Within one-shot HSE06 on r2SCAN+rVV10 orbitals and geometries, an unsupported (010) nanosheet comprising 6 cationic layers of antipolar Pbca-ZrO2 (10.1 × 5.3 × 5.1 Å cell setting, +3% equibiaxial strain, adsorbate-free) (remark: not checked against measurements; it may have no barrier to the lower form; only metastable; the k-mesh can miss a band edge) is found to have an electron affinity from the bulk CBM, averaged over both surfaces of 3.61 eV.